crystal & symmetry & system & theory & remark & result & experiment \\
\hline
KGaPH & P3m1, no. 156 & - & GW (G0W0 from HSE06) & - & calculated VBM–CBM gap 3.43 eV & - \\
SnZn3Se2STe & Cm, no. 8 & - & r²SCAN & - & calculated VBM–CBM gap 1.13 eV & - \\
IrCuAl2 & Fm-3m, no. 225 & - & r2SCAN+rVV10 & - & ΔEf -0.62 eV/atom & - \\
CaMnTe2O8 & C2/m, no. 12 & - & r2SCAN0 & - & volume 13.8 Å³/atom & - \\
V2CGe & R-3m, no. 166 & - & SG4 & - & calculated VBM–CBM gap 0.00 eV & V2CGe (MAX phase, P63/mmc): band gap = 0 eV (a metal, no gap) \\
TaMoRu2Au2 & Amm2, no. 38 & - & r2SCAN+SOC & doubtful: it includes the strain energy of another functional's geometry & enthalpy of mixing ΔH_mix from the I4mm end members TaRuAu and MoRuAu 15.27 meV atom⁻¹ & - \\
CsMgP & P4/nmm, no. 129 & - & HSE06 & - & calculated VBM–CBM gap 2.04 eV & - \\
Ra4AsP3H4 & R3m, no. 160 & - & r²SCAN & - & electron effective mass 0.48 mₑ & - \\
Hf3Ru2Cu & P4/mmm, no. 123 & - & SG4 & - & volume 16.5 Å³/atom & - \\
MnAg2AuS4 & I-42m, no. 121 & +0.5% biaxial strain in the (001) plane & r²SCAN & - & length of lattice vector a 5.687 Å; unit-cell edge length c 10.68 Å; theoretical density 5.730 g/cc; mean distance to the closest neighbouring atom 2.310 Å; distance from manganese to the closest atom in its first coordination shell 2.201 Å; longest Mn–X distance (X = first-shell neighbor) 2.201 Å & - \\
Sr2BiInS5 & Cmc2_1, no. 36 & - & r²SCAN & - & hole effective mass mh* harmonically averaged over directions 0.691 mₑ; highest Γ-point phonon frequency of the simulation cell 359.9 cm-1 & - \\
AgGaSn2 & P4/mmm & - & SCAN+rVV10 & - & ΔEf 0.15 eV/atom & - \\
SrYPb4 & I-4m2, no. 119 & - & r2SCAN+SOC & - & volume 33.2 Å³/atom & - \\
ZrAl2Mn3 & P4/mmm & - & r2SCAN+rVV10 & - & ΔEf -0.24 eV/atom & - \\
Ag10InSn & C2/m, no. 12 & -1.5% biaxial strain in the (001) plane & PBEsol & doubtful & total energy per atom referenced to zero strain 1.633 meV atom⁻¹ & - \\
LaAuO3 & Ama2, no. 40 & - & revPBE0 & without LO-TO splitting & highest Γ-point phonon frequency 675 cm-1 & - \\
InAl3Sb4 & P-43m, no. 215 & at 2 GPa & GW (G0W0 from HSE06) & - & calculated Eg^dir 1.597 eV & - \\
Mg3ZnS4 & R-3m, no. 166 & - & r²SCAN & - & total (electronic + ionic) dielectric constant 23.3 & - \\
BaSc2Ag3 & P4/mmm & - & PBEsol & - & lowest zone-center optical phonon frequency (negative if imaginary) 55.61 cm-1 & - \\
NbWV4 & F-43m & - & OFR2 & - & density of states N(E) averaged over approximately EF ± 0.2 eV 0.489 states/eV per atom & - \\
MgCd3S3Se & P3m1, no. 156 & at 3 GPa & PBEsol & without LO-TO splitting & highest Γ-point phonon frequency 345 cm-1 & - \\
MgRuSn & Pmmm, no. 47 & - & HSE06 & - & lowest zone-center optical phonon frequency (negative if imaginary) 129.0 cm-1 & - \\
AcSCl & F-43m, no. 216 & +0.5% biaxial strain in the (111) plane & PBEsol & - & total (electronic + ionic) dielectric constant 12.3 & - \\
HfAlC2 & P4/mmm & - & BEEF-vdW & without LO-TO splitting & highest Γ-point phonon frequency 643 cm-1 & - \\